DFT results

[r²SCAN] SrAs2O6 (P63/mcm, hexagonal): electronic contribution to the dielectric constant = 3.26, ionic dielectric constant = 5.84, refraction index = 1.81, n_max − n_min = 0.149, below-bandgap Fresnel reflectance = 0.083, electronic polarizability αe = 11.5 Å³ per formula unit
[r²SCAN and r²SCAN+rVV10] SrSnOTe (Pnma, orthorhombic): electronic contribution to the dielectric constant = 8.95, ionic dielectric constant = 17.8, refraction index = 2.99, n_max − n_min = 0.953, below-bandgap Fresnel reflectance = 0.249, electronic polarizability αe = 17.9 Å³ per formula unit
[HSE] Pb2O(SO4) (C2/m): electronic contribution to the dielectric constant = 3.66, refraction index = 1.91, n_max − n_min = 0.100, below-bandgap Fresnel reflectance = 0.098, electronic polarizability αe = 14.1 Å³ per formula unit; vs measured: refractive index 2.007 (lanarkite, at 589 nm)
[HSE] C4H6Mn2O6 (P21/c): electronic contribution to the dielectric constant = 2.70, refraction index = 1.64, n_max − n_min = 0.105, below-bandgap Fresnel reflectance = 0.059, electronic polarizability αe = 14.7 Å³ per formula unit
[r²SCAN] BaTi3Nb4O17 (Cmcm, orthorhombic) (remark: has imaginary modes): electronic contribution to the dielectric constant = 5.44, refraction index = 2.33, n_max − n_min = 0.053, below-bandgap Fresnel reflectance = 0.160, electronic polarizability αe = 45.0 Å³ per formula unit, max. polar LO freq. = 911 1/cm
[HSE] Cs2NbF6 (C2/m): electronic contribution to the dielectric constant = 2.27, refraction index = 1.51, n_max − n_min = 0.026, below-bandgap Fresnel reflectance = 0.041, electronic polarizability αe = 12.3 Å³ per formula unit
[HSE] CdZnSeS (P3m1, trigonal): electronic contribution to the dielectric constant = 5.53, refraction index = 2.35, n_max − n_min = 0.031, below-bandgap Fresnel reflectance = 0.163, electronic polarizability αe = 13.8 Å³ per formula unit
[HSE] Mn3In2F8 (C2/m): electronic contribution to the dielectric constant = 2.77, refraction index = 1.66, n_max − n_min = 0.079, below-bandgap Fresnel reflectance = 0.062, electronic polarizability αe = 20.5 Å³ per formula unit
[HSE] Gd2Ge2O7 (P41212, tetragonal): electronic contribution to the dielectric constant = 3.41, refraction index = 1.85, n_max − n_min = 0.015, below-bandgap Fresnel reflectance = 0.088, electronic polarizability αe = 15.8 Å³ per formula unit; vs measured: Gd2Ge2O7 (phase not stated): refractive index 1.922
[r²SCAN] double perovskite La2MgSnO6: electronic contribution to the dielectric constant = 4.23, ionic dielectric constant = 17.4, refraction index = 2.06, n_max − n_min = 0.036, below-bandgap Fresnel reflectance = 0.119, electronic polarizability αe = 16.1 Å³ per formula unit
[r²SCAN+U and HSE06] CaTi4O8 (P-1, triclinic): electronic contribution to the dielectric constant = 4.10, ionic dielectric constant = 19.6, refraction index = 2.03, n_max − n_min = 0.588, below-bandgap Fresnel reflectance = 0.115, electronic polarizability αe = 21.0 Å³ per formula unit
[HSE] Cu(C4H4N2)(SCN) (P21, monoclinic): electronic contribution to the dielectric constant = 3.43, refraction index = 1.85, n_max − n_min = 0.397, below-bandgap Fresnel reflectance = 0.089, electronic polarizability αe = 16.7 Å³ per formula unit
[r²SCAN] Tl2BeF4 (Pnma, orthorhombic): electronic contribution to the dielectric constant = 3.07, ionic dielectric constant = 20.5, refraction index = 1.75, n_max − n_min = 0.008, below-bandgap Fresnel reflectance = 0.075, electronic polarizability αe = 11.1 Å³ per formula unit
[HSE] Ba2ZnSbN (P21/m, monoclinic): electronic contribution to the dielectric constant = 7.98, refraction index = 2.82, n_max − n_min = 0.571, below-bandgap Fresnel reflectance = 0.228, electronic polarizability αe = 23.6 Å³ per formula unit
[r²SCAN] Ba2ZnB6O12 (P-1, triclinic): electronic contribution to the dielectric constant = 2.76, ionic dielectric constant = 4.25, refraction index = 1.66, n_max − n_min = 0.115, below-bandgap Fresnel reflectance = 0.062, electronic polarizability αe = 22.9 Å³ per formula unit
[r²SCAN] Ir2S3 (R-3c, rhombohedral): electronic contribution to the dielectric constant = 16.1, ionic dielectric constant = 0.75, refraction index = 4.02, n_max − n_min = 0.092, below-bandgap Fresnel reflectance = 0.362, electronic polarizability αe = 16.3 Å³ per formula unit
[r²SCAN] CaWON2 (P1, triclinic): electronic contribution to the dielectric constant = 8.79, ionic dielectric constant = 44.7, refraction index = 2.96, n_max − n_min = 0.310, below-bandgap Fresnel reflectance = 0.246, electronic polarizability αe = 10.5 Å³ per formula unit
[r²SCAN and r²SCAN+rVV10] Hf3ZrS8 (R-3m, rhombohedral): electronic contribution to the dielectric constant = 7.38, ionic dielectric constant = 19.2, refraction index = 2.72, n_max − n_min = 0.851, below-bandgap Fresnel reflectance = 0.213, electronic polarizability αe = 44.9 Å³ per formula unit
[HSE] Sr2BiRhO6 (C2/m, monoclinic): electronic contribution to the dielectric constant = 7.58, refraction index = 2.75, n_max − n_min = 0.196, below-bandgap Fresnel reflectance = 0.218, electronic polarizability αe = 22.1 Å³ per formula unit
[HSE] MnZrSnO6 (P42nm, tetragonal): electronic contribution to the dielectric constant = 5.24, refraction index = 2.29, n_max − n_min = 0.139, below-bandgap Fresnel reflectance = 0.154, electronic polarizability αe = 14.3 Å³ per formula unit
[HSE] K2VO2(PO4) (P21/c): electronic contribution to the dielectric constant = 2.44, refraction index = 1.56, n_max − n_min = 0.046, below-bandgap Fresnel reflectance = 0.048, electronic polarizability αe = 12.5 Å³ per formula unit
[HSE] SrLaAl3O7 (Cmm2, orthorhombic): electronic contribution to the dielectric constant = 2.99, refraction index = 1.73, n_max − n_min = 0.034, below-bandgap Fresnel reflectance = 0.072, electronic polarizability αe = 15.5 Å³ per formula unit
[HSE] Lu3Ga5O12 (Ia-3d): electronic contribution to the dielectric constant = 3.68, refraction index = 1.92, n_max − n_min = 0.000, below-bandgap Fresnel reflectance = 0.099, electronic polarizability αe = 25.4 Å³ per formula unit
[r²SCAN] CaRhF5 (C2/c, monoclinic) (remark: has imaginary modes): electronic contribution to the dielectric constant = 2.73, refraction index = 1.65, n_max − n_min = 0.199, below-bandgap Fresnel reflectance = 0.061, electronic polarizability αe = 9.04 Å³ per formula unit, max. polar LO freq. = 670 1/cm
[HSE] BaMnFeF7 (C2/c, monoclinic): electronic contribution to the dielectric constant = 2.50, refraction index = 1.58, n_max − n_min = 0.025, below-bandgap Fresnel reflectance = 0.051, electronic polarizability αe = 10.8 Å³ per formula unit
[HSE] BiIn3S4 (Cc, monoclinic): electronic contribution to the dielectric constant = 8.92, refraction index = 2.99, n_max − n_min = 0.063, below-bandgap Fresnel reflectance = 0.248, electronic polarizability αe = 35.2 Å³ per formula unit
[r²SCAN] Y2ScN3 (Immm, orthorhombic) (remark: has imaginary modes): electronic contribution to the dielectric constant = 9.92, refraction index = 3.15, n_max − n_min = 0.037, below-bandgap Fresnel reflectance = 0.268, electronic polarizability αe = 14.6 Å³ per formula unit, max. polar LO freq. = 599 1/cm
[r²SCAN] LaOS (Cmce, orthorhombic): electronic contribution to the dielectric constant = 5.32, ionic dielectric constant = 9.95, refraction index = 2.31, n_max − n_min = 0.234, below-bandgap Fresnel reflectance = 0.156, electronic polarizability αe = 8.27 Å³ per formula unit
[HSE] SrCr(PO4)2 (C2/m, monoclinic): electronic contribution to the dielectric constant = 3.68, refraction index = 1.92, n_max − n_min = 0.342, below-bandgap Fresnel reflectance = 0.099, electronic polarizability αe = 16.7 Å³ per formula unit
[HSE] Sr2CuInO3S (P4/nmm): electronic contribution to the dielectric constant = 4.54, refraction index = 2.13, n_max − n_min = 0.083, below-bandgap Fresnel reflectance = 0.131, electronic polarizability αe = 16.8 Å³ per formula unit
[r²SCAN+U and HSE06] Sr3Co2TaO9 (C2, monoclinic): electronic contribution to the dielectric constant = 7.91, ionic dielectric constant = 42.4, refraction index = 2.81, n_max − n_min = 1.081, below-bandgap Fresnel reflectance = 0.226, electronic polarizability αe = 30.2 Å³ per formula unit
[r²SCAN] Hg2ZnS3 (Cmc21, orthorhombic): electronic contribution to the dielectric constant = 7.67, ionic dielectric constant = 7.90, refraction index = 2.77, n_max − n_min = 0.027, below-bandgap Fresnel reflectance = 0.220, electronic polarizability αe = 23.3 Å³ per formula unit